Computed values

We ran GGA-PBEsol on rhombohedral ordered Mg0.5Cd0.5Sn0.5Ge0.5O3 in #146 and found that its crystallographic density Dx is 6.417 g/cm^3, its mean nearest-neighbour distance is 1.971 Å, its unit-cell parameter a is 5.252 Å, its cell length c is 13.78 Å, its mean Cd–neighbor distance (3 nearest neighbors) is 2.167 Å and its mean Mg–neighbor distance (3 nearest neighbors) is 2.055 Å. We ran GGA-PBEsol on InAl in Pm and found that its crystallographic density Dx is 5.541 g/cm^3, its mean nearest-neighbour distance is 2.890 Å, its unit-cell parameter a is 5.371 Å, its lattice parameter b is 3.105 Å, its cell length c is 10.47 Å and its β angle of the conventional unit cell is 103.4 °.